| crystal | method | surface free energy γ_s [J/m^2] | distance in Δμ to the closest phase boundary [eV] | E_segr [eV] |
|---|---|---|---|---|
| Sn in Si(001) under H at Δμ = −0.06 eV | LDA | 0.285 | 0.029 | -0.158 |